Relaxed structures from a DFT study of the reaction MoF6* → MoF5* + F* on Si-terminated tetragonal MoSi2(112) precovered with 3.2 N(CH3)2 per nm²

They can include metastable forms and reference structures, such as a clean host or a free molecule. Learned potentials proposed many of the starting structures, and made any amorphous part.

A slab (C8H24Mo24N4Si60), relaxed in rev-vdW-DF2 with the first 48 atoms held:
120
Lattice="12.8556 0 0 -3.222 9.6417 0 0 0 27.5" pbc="T T F"
Si 3.178 3.18 6
Si 9.606 3.18 6
Si -0.039 6.394 6
Si 6.389 6.394 6
Si 3.172 9.608 6
Si 9.6 9.608 6
Si 5.609 2.397 6.673
Si 12.036 2.397 6.673
Si 2.392 5.611 6.673
Si 8.82 5.611 6.673
Si -0.825 8.825 6.673
Si 5.603 8.825 6.673
Mo 1.581 1.583 7.321
Mo 8.009 1.583 7.321
Mo 4.793 4.797 7.321
Mo 11.22 4.797 7.321
Mo 1.576 8.011 7.321
Mo 8.004 8.011 7.321
Si 3.982 0.769 7.968
Si 10.41 0.769 7.968
Si 0.765 3.983 7.968
Si 7.193 3.983 7.968
Si 3.977 7.197 7.968
Si 10.404 7.197 7.968
Si 3.196 3.199 8.641
Si 9.624 3.199 8.641
Si -0.02 6.413 8.641
Si 6.407 6.413 8.641
Si 3.191 9.627 8.641
Si 9.619 9.627 8.641
Mo 5.597 2.385 9.289
Mo 12.024 2.385 9.289
Mo 2.38 5.599 9.289
Mo 8.808 5.599 9.289
Mo -0.836 8.813 9.289
Mo 5.591 8.813 9.289
Si 1.57 1.571 9.937
Si 7.997 1.571 9.937
Si 4.781 4.785 9.937
Si 11.209 4.785 9.937
Si 1.564 7.999 9.937
Si 7.992 7.999 9.937
Si 4 0.787 10.609
Si 10.428 0.787 10.609
Si 0.784 4.001 10.609
Si 7.212 4.001 10.609
Si 3.995 7.215 10.609
Si 10.423 7.215 10.609
Mo 6.407 6.407 11.243
Mo 3.192 9.624 11.25
Mo 3.19 3.199 11.256
Mo 9.622 3.196 11.251
Mo -0.024 6.41 11.259
Mo 9.618 9.621 11.252
Si 12.04 2.412 11.845
Si 8.827 5.617 11.846
Si 5.614 2.401 11.864
Si 2.397 5.618 11.871
Si -0.825 8.837 11.876
Si 5.604 8.832 11.861
Si 11.224 4.793 12.73
Si 7.989 8.009 12.735
Si 1.595 1.564 12.754
Si 8.008 1.569 12.773
Si 4.798 4.777 12.76
Si 1.587 7.997 12.757
Mo 4.02 0.796 13.144
Mo 10.441 0.798 13.139
Mo 7.228 4.011 13.148
Mo 4.017 7.218 13.138
Mo 0.802 4.022 13.163
Mo 10.434 7.23 13.152
Si 3.21 3.144 13.84
Si 9.626 3.156 13.844
Si -0.014 6.37 13.841
Si 6.393 6.375 13.818
Si 3.193 9.555 13.833
Si 9.611 9.552 13.851
Si -0.651 2.321 14.291
Si 8.894 5.614 14.301
Si 5.809 2.308 14.49
Si 2.633 5.535 14.501
Si -0.569 8.728 14.496
Si 5.77 8.763 14.482
N 5.886 2.301 16.227
N 2.465 5.58 16.236
N 5.881 8.748 16.223
N -0.824 8.794 16.229
H 9.607 1.15 16.31
H 2.694 1.237 16.285
H 6.674 4.248 16.309
H 3.014 7.612 16.341
H 1.817 3.585 16.445
H 5.07 0.369 16.463
H -1.276 6.748 16.487
H 5.345 6.723 16.484
C 2.17 0.45 16.848
H 1.088 0.704 16.868
C 2.461 6.863 16.927
C -1.493 7.722 16.948
C 9.605 0.259 16.953
C 6.403 3.426 16.985
C 1.787 4.539 16.989
C 5.825 7.545 17.035
H -2.597 7.853 16.952
C 5.547 1.16 17.059
H 1.429 7.241 17.073
H 0.72 4.788 17.168
H 10.641 0.096 17.317
H 6.84 7.216 17.337
H 6.452 0.738 17.539
H 7.306 3.14 17.561
H 5.646 3.798 17.703
H 8.967 0.463 17.834
H 2.537 0.453 17.89
H 4.846 1.455 17.863
H 2.936 6.768 17.92
H 2.274 4.401 17.972
H -1.147 7.698 17.998
H 5.242 7.726 17.957
